{"formula": "gaseous IrOBr3⁻", "case": "doublet, anion of: tribromooxoiridium", "xc": "ωB97X-D3(BJ)", "maximum Br–Ir–O valence angle [°]": 139}